SiO<sub>2</sub>/Si(001) stack compressed biaxially by 1.5%, Si atom (bonded to 4 Si at 2.32 to 2.34 Å; 2.8 Å from the defect's centre; 7.7 Å into the Si from the interface) at interstitial H (charge +1; 8.1 Å into the Si from the interface) in a stack; HSE06 ΔSCF (remark: atoms' shifts narrowly missed their lab check; one small model of the interface; the frozen core made Si's shifts 12% too large in test molecules); Si 2p CLS vs. the same atom with the defect absent: 0.39 eV